First-principles data

monoclinic Hg3Cd3Se2Te2S2 (Cm, No. 8) by MS1 (remark: doubtful: it includes the strain energy of another functional's geometry) -> mixing enthalpy with respect to Cm Cd3Hg3Se2Te4 and Cm Cd3Hg3Se2S4 11.48 meV per atom